Simulation summary

According to PBE, cubic perovskite HfCaO₃ (space group Pm3̄m) has an electron effective mass m* of 0.52 m_e.
According to r2SCAN, CsKH₆SnO₆ (space group R3) (+2% biaxial strain in the (0001) plane) has an electron effective mass m* of 0.43 m_e.
According to PBE, ZnCd₂S₃ (space group C2) (+2% biaxial strain in the (001) plane, other dimensions held) has an electron effective mass m* of 0.13 m_e.
At the mBJ level, ordered Cs₀.₅Rb₀.₅SnI₃ (space group P4/mmm) shows an electron effective mass m* of 0.10 m_e.
At the SCAN level, ordered PbS₀.₂Te₀.₈ (space group I4/mmm) (at 0.5 GPa) shows an electron effective mass m* of 0.20 m_e.
At the PBEsol level, Al₂LuLaO₆ (space group I4̄2m) (-2% biaxial strain in the (001) plane) shows an electron effective mass m* of 0.70 m_e.
At the r2SCAN level, PbHfSrBaO₆ (space group Pmmm) (on the lattice of BaSrHfTiO6) shows an electron effective mass m* of 0.35 m_e.
At the PBE level, ordered In₀.₇₅Al₀.₁₂₅Ga₀.₁₂₅Se (space group Amm2) shows an electron effective mass m* of 0.47 m_e.